Calculated properties

When BaSbF7 (space group P2_1/c, No. 14) is calculated with r2SCAN, the conduction-band effective mass at 18° from the c axis is 0.89 m_0, the effective mass of electrons along the crystallographic b axis is 0.92 m_0 and the effective mass of conduction electrons along a direction inclined 18° to the reciprocal lattice vector a* is 0.94 m_0.

We ran r2SCAN+rVV10 on rubidium silver zinc bromide (RbAg2Zn2Br7) (space group R32, No. 155) and found that its effective mass of conduction electrons within the a–b plane is 0.34 m_0 and its electron effective mass along c is 0.55 m_0.

We ran r2SCAN on BaMg(CO3)2 (space group R-3m) and found that its effective mass of conduction electrons within the a–b plane is 1.1 m_0 and its electron effective mass along c is 0.68 m_0.

We ran r2SCAN on MgTa2O6 (magnesium tantalate) (space group Pbcn, No. 60) and found that its electron effective mass along c is 1.3 m_0, its effective mass of electrons along the crystallographic b axis is 2.4 m_0 and its effective electron mass in the a direction is 18 m_0.

We ran r2SCAN+rVV10 on rubidium chromium tin selenide (Rb2Cr2SnSe6) (space group C2/m, No. 12) and found that its effective mass mn* for electrons 3° away from the a axis is 0.96 m_0, its effective mass of electrons along the crystallographic b axis is 1.2 m_0 and its electron effective mass me* at 3° from the (001) normal is 5.8 m_0.

We ran r2SCAN+U on Ba2MnB2O6 (space group C2/m, No. 12) and found that its electron effective mass me* at 23° from the (001) normal is 0.63 m_0, its effective mass of electrons along the crystallographic b axis is 1.7 m_0 and its [10−1]-direction electron mass is 1.9 m_0.

When aluminum chloride (AlCl4) (space group P-1, No. 2) is calculated with r2SCAN+rVV10, the effective mass of conduction electrons along a direction inclined 12° to the reciprocal lattice vector a* is 11 m_0.

We ran r2SCAN+U+rVV10 on lithium thallium vanadium chloride (LiTl2VCl5) (space group Cmc2_1, No. 36) and found that its effective electron mass in the a direction is 0.30 m_0 and its electron effective mass along c is 0.95 m_0.

We ran r2SCAN+rVV10 on Y3SeBr4Cl3 (space group P3m1, No. 156) and found that its effective mass of conduction electrons within the a–b plane is 0.97 m_0 and its electron effective mass along c is 5.0 m_0.

We ran r2SCAN on potassium gadolinium copper oxide (KGdCuO3) (space group C2/m, No. 12) and found that its effective mass of electrons along the crystallographic b axis is 1.0 m_0 and its effective mass of conduction electrons along a direction inclined 4° to the reciprocal lattice vector a* is 38 m_0.

We ran r2SCAN+rVV10 on C9H14O5 (space group P2_1, No. 4) and found that its effective mass of electrons along the crystallographic b axis is 5.5 m_0 and its effective mass mn* for electrons 4° away from the a axis is 37 m_0.

We ran r2SCAN+U on zinc manganese chromium fluoride (ZnMnCr2F8) (space group C2/m, No. 12) and found that its electron effective mass along an axis tilted 19 degrees from [10−1] is 0.56 m_0, its effective mass of electrons along the crystallographic b axis is 0.58 m_0 and its electron effective mass along an axis tilted 18 degrees from [101] is 0.62 m_0.

We ran r2SCAN+rVV10 on NaSbTeS (space group R3m, No. 160) and found that its effective mass of conduction electrons within the a–b plane is 0.15 m_0 and its electron effective mass along c is 1.5 m_0.

When C13H11NSSe (space group P-1) is calculated with r2SCAN+rVV10, the electron effective mass along an axis tilted 3 degrees from [1−11] is 3.5 m_0 and the electron effective mass at 14° from the b axis is 23 m_0.

When cesium lithium osmium bromide (CsLi2OsBr8) (space group P-1, No. 2) is calculated with r2SCAN+rVV10, the conduction-band effective mass at 4° from the c axis is 9.2 m_0.

When LiThBiS (space group P4/nmm) is calculated with r2SCAN, the effective mass of conduction electrons within the a–b plane is 0.31 m_0.

We ran r2SCAN on CmMnSbO (space group P4/nmm, No. 129) and found that its effective mass of conduction electrons within the a–b plane is 2.1 m_0 and its electron effective mass along c is 3.9 m_0.

We ran r2SCAN on rubidium platinum oxide (Rb4PtO4) (space group C2/m, No. 12) and found that its electron effective mass along an axis tilted 24 degrees from [101] is 46 m_0.

When GaSr2SiP (space group P2_1/m, No. 11) is calculated with r2SCAN+rVV10, the effective mass of electrons along the crystallographic b axis is 0.28 m_0, the electron effective mass along an axis tilted 19 degrees from [101] is 0.44 m_0 and the electron effective mass along an axis tilted 5 degrees from [10−1] is 1.3 m_0.

When barium platinum plutonium oxide (Ba2PtPuO6) (space group C2/m, No. 12) is calculated with r2SCAN, the conduction-band effective mass at 2° from the c axis is 0.93 m_0, the effective mass of electrons along the crystallographic b axis is 3.3 m_0 and the effective mass of conduction electrons along a direction inclined 2° to the reciprocal lattice vector a* is 19 m_0.

When CaW(PO4)2 (space group C2/m) is calculated with r2SCAN+U, the effective electron mass in the a direction is 37 m_0.

We ran r2SCAN+rVV10 on Zr2I3Br3 (space group P-62m, No. 189) and found that its effective mass of conduction electrons within the a–b plane is 1.1 m_0 and its electron effective mass along c is 3.3 m_0.

When Tl3LaTm2Te6 (space group C2/m) is calculated with r2SCAN+rVV10, the effective electron mass in the a direction is 0.40 m_0, the effective mass of electrons along the crystallographic b axis is 0.74 m_0 and the me* (⊥ ab) is 2.1 m_0.

We ran r2SCAN+rVV10 on lanthanum gallium selenide (LaGaSe3) (space group C2/m, No. 12) and found that its effective mass mn* for electrons 18° away from the a axis is 0.58 m_0, its effective mass of electrons along the crystallographic b axis is 0.62 m_0 and its electron effective mass me* at 18° from the (001) normal is 0.79 m_0.